Task: estimate the DFT (r2SCAN) result for an interstitial O2 molecule in amorphous In-Zn oxide (In:Zn = 1:5) (charge -1, as a superoxide ion, with O bonded to Zn at 2.03 Å, and O bonded to In at 2.29 Å, In at 2.49 Å) (remark: a learned potential made the glass).
Answer: O–O bond length 1.325 Å, highest harmonic wavenumber of the defect with the host atoms frozen 1158 cm⁻¹ and average Bader effective charge of the O in question -0.41 e

Task: estimate the RPBE//r²SCAN+rVV10 result for the reaction O-Hf(NEtMe)3* + H2O → O-Hf(NEtMe)2(OH)* + HNEtMe (co-reactant's ligand exchange; following O-H* + Hf(NEtMe)4 → O-Hf(NEtMe)3* + HNEtMe; the grafted Hf is bonded to one O and two OH of the surface) on hydroxylated α-Al2O3(0001) with 15.3 bridging OH/nm² (1.37 nm² surface cell) (remark: not checked against measurements).
Answer: E_ads of the unreacted molecule (negative = bound) -0.22 eV, overall reaction energy, from separated reactants to separated products -1.46 eV, reaction energy ΔE, separated reactants → separated products, at the most favorable site found -1.44 eV, energy change from separated reactants to products still adsorbed on the surface -1.01 eV and desorption energy E_des (gaseous product) -0.46 eV

Task: estimate the ωB97M-V/SMD//B3LYP-D4 result for the first transition state in the aqueous oxidation of the Si-Si bond of Si(OH)3-SiH3 (a cluster model of silicon) by HO2⁻ (2 further explicit waters, etchant at 1 mol/L, multistep oxidation; at this point: Si-O forms).
Answer: Wiberg bond index of the Si–Si bond to the leaving group 0.87, net atomic charge of the silicon centre from intrinsic atomic orbitals 1.53 e, leaving Si atom charge (IAO) 0.25 e and WBI(Si–O, forming) 0.28

Task: estimate the HSE06 ΔSCF on r²SCAN+rVV10 geometries result for a surface P atom (bonded to 3 In; level with the surface's top heavy atom; one of 6 alike) of bare InP(110).
Answer: P 2p3/2 ionization potential (IP, relative to vacuum, aligned to one experimental line) 133.17 eV and binding energy offset of the phosphorus 2p3/2 photoemission peak from the substrate's own peak -0.17 eV

Task: estimate the DFT (LDA) result for rutile TiO2 with 2 Bi for Ti and 1 O vacancy in 16 formula units (lowest arrangement found, stress-free, space group Cm, the ideal rutile cell's axes a ≤ b, single domain at 0 K and fixed strain) (remark: the same calculation in r2SCAN+rVV10 missed its lab check; the rutile cell can't hold a distortion that may lower it; seems to include a switch that may be irreversible; the cell is polar, so this may be a frozen ferroelectric's response; undoped rutile TiO2 comes out much too soft).
Answer: large-signal permittivity along c over ±1 MV/cm 291, P(1 MV/cm) − P(0) along c in the stiffer sense 13.86 μC/cm2, Wst at 1 MV/cm (along c, stiffer sense) 5.79 J/cm³, change in c-axis polarization on applying 1 MV/cm along c with the softer polarity 37.48 μC/cm2 and stored energy density at 1 MV/cm along c (softer field polarity) 12.15 J/cm³

Task: estimate the HSE06 on r²SCAN+rVV10 geometries result for substitutional Y on the Hf site with a paired O vacancy at the 180° domain boundary on the (010) plane in polar Pca2₁ HfO2 (tetragonal mode preserved across the wall, polar layers in registry, charge state +1, defect pair at (0, 0, 0) and (-0.25, -0.25, 0.25) in the nonpolar parent cell, 3-fold coordinated O site, one pair per 53 Å² of wall, wall motion with O remaining inside its cation tetrahedron) (remark: not checked against measurements).
Answer: energy barrier for moving the defect-free domain wall over the same wall area 0.254 eV

Q: What does scalar-relativistic LDA give for an isolated pair of neutral Mn and Ni atoms (lowest electronic state found, relative to the separate atoms) (remark: not checked against measurements)?
A: The interaction energy ΔE_int at 0.6 Å is 577.9 eV, the interaction energy ΔE_int at 0.7 Å is 316.7 eV, the interaction energy ΔE_int at 0.8 Å is 182.6 eV, the interaction energy ΔE_int at 0.9 Å is 106.5 eV, the interaction energy ΔE_int at 1 Å is 61.57 eV and the interaction energy ΔE_int at 1.1 Å is 35.25 eV.

Task: estimate the r²SCAN+rVV10 on r²SCAN geometries result for an extra Al atom in organosilicate glass (SiCOH) with two methyl groups to three Si (mean over cells' lowest sites) (remark: not checked against measurements; the glass is a bond-switching model).
Answer: double donor level (2+/+) above Ev 0.39 eV and donor level (+/0) above Ev 4.48 eV